Computed values

YSc(BO₃)₂ (R3̄); r²SCAN; electronic permittivity 3.39; lowest optical vibration at Γ 135 cm⁻¹; highest vibration at Γ, with the longitudinal shift 1380 cm⁻¹; mean frequency of the polar vibrations 198 cm⁻¹
Y₃Ni₄Zn₂ (Amm2), (031) face, nonmagnetic calculation; r2SCAN+rVV10; surface energy 1.63 J/m2
K₃DySb₂O₆ (P3̄m1); HSE06 (remark: 4f levels left out); theoretical band gap 3.82 eV
Sc4Hf3O12 (P-1); r²SCAN; shear modulus 82 GPa; Young's modulus 217 GPa